Simulation summary

compound  symmetry  system  theory  remark  result  observed
NHNH(ads) → 2 NH(ads) on Rh(111)  -  -  harmonic transition-state theory on RPBE//rev-vdW-DF2  -  log10(k$_{f}$/s⁻¹) at 200 °C 4.0; log10(k$_{f}$/s⁻¹) at 300 °C 5.6; log10(k$_{f}$/s⁻¹) at 400 °C 6.7; log10(k$_{rev}$/s⁻¹) at 300 °C, per site at unit coverages -8.6; log10 of the reactive sticking probability at 300 °C -2.5  -
clean Co(0001)  -  surface Co atom (bonded to 9 Co, and to C of the adsorbate; level with the adsorbate-free surface's top heavy atom) beside reacted thiophene (rearranged), surface concentration Γ = 1.19 nm⁻²  RPBE ΔSCF on r2SCAN+rVV10 geometries  its lab check passed, but had no case like this; other products may be lower; about the mean of a spin-split line  Co 2p3/2 CLS relative to the substrate component -0.03 eV  -
ferroelectric orthorhombic HfO$_{2}$  -  C-on-Hf substitution (CHf)  G0W0@r2SCAN + r2SCAN relaxation energies  a charge may not be stable; the host's gap may be too narrow; not converged with the cell's size; not checked against measurements  (−2/−3) charge transition level above the VBM 5.34 eV  -
reaction SF$_{2}$(g) → SF(g) + F(g)  -  -  ωB97M-V//ωB97X-D3(BJ)  not checked against measurements  bond dissociation energy at 0 K 3.89 eV  -
amorphous InGaZnO4 (cooled at 270 K/ps)  -  O atom (bonded to 2 In, 1 Ga and 1 Zn; to 1 In, 1 Ga and 1 Zn without the defect; 2.97 Å from the defect) at interstitial H (charge -1; as a hydroxyl; nearest metals Ga at 2.4 Å, In at 2.5 Å, Zn at 2.6 Å, In at 2.7 Å and Zn at 2.7 Å)  HSE06 on r2SCAN geometries  such values missed their lab check; a learned potential made the glass; it may ionize in a larger cell; metals trap two of the electrons, and in HSE06 such forms are almost never as stable as charge +1; includes a lasting rearrangement of the glass; the sign means little, as η is near 1  ¹⁷O QCC (C_Q) 4.43 MHz  -
amorphous In-Ga-Zn oxide (In:Ga:Zn = 2:1:2)  -  O atom (bonded to 2 In and 2 Zn; 3.04 Å from the defect) at an O vacancy (charge +2; the missing O was bonded to 2 In and 1 Zn; nearest metals In at 2.3 Å, In at 2.4 Å, Zn at 2.8 Å, In at 2.8 Å and In at 3.1 Å)  LAK on r2SCAN geometries  such values missed their lab check; a learned potential made the glass  ¹⁷O QCC (C_Q) 1.20 MHz  -
amorphous In-Ga-Zn oxide (In:Ga:Zn = 3:1:2)  -  O atom (bonded to 2 Ga and 1 Zn; 2.79 Å from the defect) at interstitial H (charge +1; as a hydroxyl; nearest metals Zn at 2.2 Å, Ga at 2.5 Å, Ga at 2.8 Å, Zn at 2.8 Å and In at 3.0 Å)  HSE06 on r2SCAN geometries  such values missed their lab check; a learned potential made the glass  ¹⁷O QCC (C_Q) 4.21 MHz  -
CoAl  Pm-3m  free-standing 0.42 nm thick (100) film, 3 atomic layers, both faces Al-terminated  GGA-PBEsol  -  maximum atomic magnetic moment 0.50 μB; lowest site magnetic moment (largest moment taken as positive) 0.01 μB; sum of local magnetic moments per 3-atom cell 0.52 μB  -
0.25 ML O(fcc)/Ir(111)-(2×2)  -  surface Ir atom (bonded to 9 Ir, and to Cl of the adsorbate; 1.2 Å below the adsorbate-free surface's top heavy atom) beside intact adsorbed SiCl4, surface concentration Γ = 0.98 nm⁻²  r2SCAN+rVV10  at best metastable, as a reacted form is lower  lower end of the Ir–Ir bond-length range 2.71 angstrom; longest Ir–Ir bond 2.73 angstrom; d(Ir–Cl_ads) 2.70 angstrom  -
second transition state in the aqueous cleavage of the Si-N bond of Si(NH2)3-N(SiH3)2 (a cluster model of silicon nitride) by water (helped by F⁻)  -  3 further explicit waters, etchant at 1 mol/L, associative path; at this point: Si-N breaks and 2 H transfers  B3LYP-D4/C-PCM  -  Si–N distance to the leaving group 2.066 angstrom; imag. freq. (abs. value) 153 cm-1  -
polar o-Hf$_{0.5}$Zr$_{0.5}$O$_{2}$ with 6.25% of the cations replaced by Gd and 1.56% of the O sites left vacant as compensation  -  in-plane cell vectors of the polar phase's (111) plane scaled by +3% biaxial strain, own orientation of lowest energy, one special quasi-random Hf$_{15}$Zr$_{15}$Gd$_{2}$O$_{63}$ cell  LDA  not checked against measurements  ΔE relative to the polar Pca2_1 film 0.0 meV per formula unit  -
methyl-functionalized amorphous SiO$_{2}$ (model of SiOCH) with 2.8 Si-CH$_{3}$/nm² and 1.4 OH/nm²  -  reaction [C2H3O2]* + Hf(NMe2)4 → NMe2* + [C2H3O2]Hf(NMe2)3 (Hf(NMe2)4 = tetrakis(dimethylamido)hafnium) at a full inhibitor layer of acetic acid (bound by AcOH + OH* → C2H3O2* + H2O; 0.7 per nm²), 1.45 nm² supercell  ωB97M-V//r2SCAN+rVV10  not checked against measurements; one patch of a glass that a learned potential made; the slab may have a lower form  reaction energy to the fully separated products, referenced to the separated reactants -0.89 eV  -
F interstitial in amorphous Ga-Zn-O (Ga:Zn = 5:1)  -  at a site where it rests at charge -1 as a fluoride ion, with F bonded to Ga at 1.87 Å, Fermi level at the conduction band minimum, against ½F2  HSE  a learned potential made the glass; not checked against measurements; one site in one model  energy of formation for charge state -1 -3.55 eV  -
rock salt YAs  -  -  RPBE  -  a-axis lattice constant 5.876 angstrom  a = 5.796 Å (NaCl structure)
clean Mo(110)  -  pentakis(dimethylamido)tantalum adsorbed, 1.12 nm² supercell  r2SCAN+rVV10  the adsorbed molecule has a nearly broken bond  ΔE$_{ads}$ for the molecularly adsorbed state (negative = stable) -2.59 eV  -
a-Al$_{2}$O$_{3}$ (7.2 OH/nm²)  -  reaction Hf(MeCp)2Me(OMe) → Hf(MeCp)2(OMe)* + Me* (Hf(MeCp)2Me(OMe) = methoxo(methyl)bis(methylcyclopentadienyl)hafnium), 2.22 nm² surface unit cell, gas-phase pressure of 10 Pa  transition-state theory on ωB97M-V//r2SCAN+rVV10  r2SCAN+rVV10 missed its lab check on sticking probabilities; includes a rearrangement of the surface; one patch of a glass that a learned potential made; the slab has a lower form; with estimated vibrations  lg(k/s⁻¹) for the reaction starting from the adsorbed state, 250 °C 2.4  -